Computed values

Ga2InPAs2 (I-4m2) | DFT (PBEsol) | volume: 23.5 Å³/atom
Nb-V-Al compound NbV2Al3 (C2/m) | PET-OMAD-S (machine-learned potential) | lowest optical phonon at the zone centre (negative if imaginary): 171.6 cm⁻¹